DFT results

Q: What does collision-limit rate theory on r2SCAN-D4//ωB97X-D3(BJ) give for the gas-phase ligand exchange MoO2Br2 + BH3 → MoH(O)2Br + BH2Br (remark: not checked against measurements; no saddle was found, and the real rate may be far lower)?
A: The log10 of an upper bound on the rate constant in cm³ molecule⁻¹ s⁻¹ (100 °C, high-pressure limit) is -15.5, the log10 of an upper bound on the rate constant in cm³ molecule⁻¹ s⁻¹ (200 °C, high-pressure limit) is -13.9, the log10 of an upper bound on the rate constant in cm³ molecule⁻¹ s⁻¹ (300 °C, high-pressure limit) is -12.8 and the log10 of an upper bound on the rate constant in cm³ molecule⁻¹ s⁻¹ (400 °C, high-pressure limit) is -12.1.

Q: What does B3LYP-D4/C-PCM with no outer waters give for [Ir(OH)<sub>5</sub>(H<sub>2</sub>O)]2− in water (octahedral, singlet)?
A: The highest harmonic wavenumber is 3785 cm-1.

Task: estimate the GGA-PBEsol result for polar orthorhombic ZrO<sub>2</sub> with Ce substituting for 6.25% of the cations ((111) film at +2% biaxial strain, one quasi-random Zr30Ce2O64 cell, single domain, axis 1 the long one and 3 along the polarization as counted from fluorite) (remark: not checked against measurements).
Answer: piezoelectric constant e33 -1.56 C/m², piezoelectric constant e31 -2.31 C/m², piezoelectric constant e32 -2.02 C/m², piezoelectric constant e15 -0.35 C/m² and piezoelectric constant e24 0.82 C/m²

Task: estimate the PBEsol on HSE06 geometries result for a pair made of a substitutional B dopant and Fe at an interstitial site (B<sub>Si</sub>–Fe<sub>i</sub>) in diamond cubic elemental silicon (charge 0, spin 3/2, about C3v symmetry).
Answer: net spin on all the B atoms 0.07 electrons, net spin on all the Fe atoms 2.14 electrons and net spin on all the Si atoms 0.79 electrons

Q: What does r2SCAN+rVV10 give for an inhibitor layer of butanoic acid (bound by nPrCOOH + OH* → C4H7O2* + H2O) on methylated amorphous SiO<sub>2</sub> with 2.8 × 10¹⁴ Si-CH<sub>3</sub>/cm² and 1.4 × 10¹⁴ OH/cm² (SiOCH model) (1.45 nm² cell) (remark: this method missed its lab check on layers' densities and losses; another form might fill its gaps; one patch of a glass that a learned potential made; the slab may have a lower form)?
A: The saturation coverage (until sites run out or further molecules gain over 0.6 eV less than the first) is 0.7 molecules per nm².

Q: What does r2SCAN with HSE06 band edges give for Ge on Dy's site in Dy2O3 [Ia-3] (on the 8a site with 6 O neighbours at a mean 2.28 Å, with the pure elements as reservoirs) (remark: the guest's 4f shell is frozen; not checked against measurements)?
A: The formation energy with Fermi level in mid gap is 5.85 eV and the most stable charge with Fermi level in mid gap is 1 e.

Q: What does harmonic transition-state theory on r2SCAN+rVV10//rev-vdW-DF2 give for the reaction (Cp)* → cyclo[CCHCHCHCH]* + H* on Al/Ir-terminated IrAl(110) (remark: the same calculation in rev-vdW-DF2 missed its lab check on barriers)?
A: The log10 of the forward rate constant in s⁻¹ (200 °C) is 4.8, the log10 of the forward rate constant in s⁻¹ (300 °C) is 6.3, the log10 of the forward rate constant in s⁻¹ (400 °C) is 7.4 and the log10 of the backward rate constant in s⁻¹ (300 °C, per site at unit coverages) is 7.9.

Task: estimate the HSE06 on r2SCAN+rVV10 geometries result for Gd,Ga-codoped m-Hf<sub>0.5</sub>Zr<sub>0.5</sub>O<sub>2</sub> (P21/c), 3.12% Gd and 3.12% Ga per cation site, compensating V_O on 1.56% of O sites (stress-free, one quasi-random Hf15Zr15GdGaO63 cell) (remark: not checked against measurements; 4f levels left out).
Answer: highest filled level relative to the polar Pca21 phase's (aligned at the anions) -0.02 eV and lowest empty level relative to the polar Pca21 phase's (aligned at the anions) 0.14 eV

Task: estimate the r2SCAN-D4//ωB97X-D3(BJ) result for the gas-phase dissociative ionization e⁻ + SF3Cl → SF3⁺ + Cl + 2 e⁻ (remark: not checked against measurements).
Answer: thermochemical threshold energy at 0 K 10.88 eV

Q: What does RPBE//rev-vdW-DF2 give for the reaction CoCp(CO)2* → Co(cyclo[CCHCHCHCH])(CO)2* + H* on Si-terminated CoSi2(111) precovered with 1.3 Co(Cp) per nm² (1.49 nm² cell) (remark: an adsorbed state may be short-lived; the reactant is unbound in this method, so this means little)?
A: The activation barrier from the adsorbed reactant is 0.92 eV.

Task: estimate the optB88-vdW//rev-vdW-DF2 result for the dissociation of adsorbed Al(C<sub>2</sub>H<sub>5</sub>)<sub>3</sub>Cl into adsorbed Al(C<sub>2</sub>H<sub>5</sub>)<sub>3</sub> and Cl on the Al/Co-terminated CoAl(110) surface (remark: this method puts whole depositions too far uphill).
Answer: reaction energy (each species adsorbed separately) -0.50 eV

Task: estimate the RPBE-D3//r2SCAN+rVV10 result for SiMe3(OMe) adsorbed on bare Cu2O(111) (coverage 0.81 per nm², intact) (remark: not checked against measurements).
Answer: adsorption energy (negative if bound) -1.27 eV

Q: What does HSE06-D3(BJ)//r2SCAN+rVV10 give for the reaction O-H* + SiMe3(NMe2) → O-SiMe3* + HNMe2 (SiMe3(NMe2) = (dimethylamino)trimethylsilane) on amorphous Al<sub>2</sub>O<sub>3</sub> with 7.2×10¹⁴ OH/cm² (1.11 nm² cell) (remark: not checked against measurements; one patch of a glass that a learned potential made; the gaseous product is hardly bound there; the slab has a lower form)?
A: The reaction energy (from the separated reactants to the adsorbed products) is -0.44 eV.

Q: What does HSE06-D3//r2SCAN+rVV10 give for OH adsorbed on fluorinated anatase TiO2(101), with 5.2 terminal F and 5.2 bridging F per nm² (coverage 0.86 per nm², intact) (remark: not checked against measurements)?
A: The adsorption energy (negative if bound) is -0.01 eV.

Task: estimate the r2SCAN+rVV10 result for the removal of one surface atom as SnCl4(g) on hydroxylated rutile SnO2(110), with 4.7 terminal OH and 4.7 bridging OH per nm², after adsorbing 6.2 HCl per nm² (1.29 nm² cell) (remark: not checked against measurements; an upper bound; sensitive to the slab's thickness).
Answer: removal energy (at the easiest site found, with any ligands taken from the surface) 5.65 eV

Task: estimate the r²SCAN result for self-trapped holes (a peroxide at charge +2) in amorphous In-Ga-Zn oxide (In:Ga:Zn = 1:4:1) (on atoms within a few Å of an O site at the top of the valence band, originally bonded to Ga at 1.80 Å, In at 2.07 Å, Zn at 2.09 Å) (remark: a learned potential made the glass; not checked against measurements, and a related check on crystals missed; a single hole may be bound too weakly; one site in one model; includes a lasting rearrangement of the glass; the holes would rather be in the valence band).
Answer: effective correlation energy U -0.60 eV

Q: What does a collision-limit estimate on CCSD(T)//PBE0-D3(BJ) give for the gas-phase reaction ZrF4(PMe3) → ZrF4 + PMe3 (remark: not checked against measurements)?
A: The log10 of an upper bound on the high-pressure rate constant in s⁻¹ (200 °C) is 8.5, the log10 of an upper bound on the high-pressure rate constant in s⁻¹ (300 °C) is 10.1 and the log10 of an upper bound on the high-pressure rate constant in s⁻¹ (400 °C) is 11.3.

Task: estimate the vdW-DF2 result for HfCp(NMe2)3 adsorbed on bare W(110) (coverage 0.88 per nm², intact).
Answer: shortest bond from adsorbate N to surface W 2.39 Å

Q: What does rev-vdW-DF2//r2SCAN+rVV10 give for the removal of one surface atom as Mo(g) on clean Mo(110) surface after uptake of 1.2 Cl atoms/nm² (0.84 nm² cell) (remark: not checked against measurements; an upper bound)?
A: The removal energy (at the easiest site found, with any ligands taken from the surface) is 7.94 eV.

Task: estimate the r²SCAN result for substitutional Sn on the Sb site at the (111) intrinsic stacking fault in cubic gallium(III) antimonide [No. 216] (charge -1).
Answer: Bader charge of Sn (on the site nearest the fault plane) -0.03 e, distance from Sn to its nearest atom (on the site nearest the fault plane) 2.606 Å, Bader charge of Sn (far from the fault) -0.03 e and distance from Sn to its nearest atom (far from the fault) 2.602 Å

Q: What does DFT-LDA give for Ge:HfO<sub>2</sub> in the antipolar Pbca phase, 18.8 cation% Ge (stress-free, one quasi-random Hf26Ge6O64 cell) (remark: not checked against measurements; the monoclinic phase is strongly distorted)?
A: The energy relative to the monoclinic phase is 96.5 meV per formula unit.

Task: estimate the HSE06 on r2SCAN geometries result for a Zn atom (bonded to 4 O; to 5 O without the defect; 2.46 Å from the defect) at interstitial H (charge -1; as a hydroxyl; nearest metals Zn at 2.5 Å, In at 2.6 Å, Ga at 2.6 Å, Zn at 2.6 Å and Zn at 2.7 Å) in amorphous InGaZnO_x (In/Ga/Zn molar ratio 2/1/2) (remark: such values missed their lab check; a learned potential made the glass; it may ionize in a larger cell; metals trap two of the electrons, and in HSE06 such forms are almost never as stable as charge +1; the sign means little, as η is near 1).
Answer: quadrupole coupling C_Q of ⁶⁷Zn 22.2 MHz

Task: estimate the r2SCAN on r2SCAN+rVV10 geometries result for an O atom (bonded to H and C, and to Cu of the surface) of intact adsorbed EtOH on bare Cu(111) (coverage 1.14 per nm²).
Answer: Bader charge of O (ground state) -1.20 e, Bader charge of O (with the core hole, counting its charge) -0.82 e and adsorbate's gain of Bader electrons with the core hole (which overstates the charge transfer) 0.40

Task: estimate the LC-ωPBE-D3(BJ)/SMD//B3LYP-D4 result for the wet-etch step in which aqueous HF cleaves the Ge-H bond of SiGe (modeled as the cluster GeH(SiH<sub>3</sub>)(OH)-H) (3 further explicit waters, etchant at 1 mol/L, associative path) (remark: this method missed its lab check; the change with temperature is unreliable; ωB97M-V's barriers for Ge and SiGe are far above those from measured etch rates).
Answer: log10 of the Eyring rate per bond in s⁻¹ (80 °C, 1 mol/L of etchant) -7.9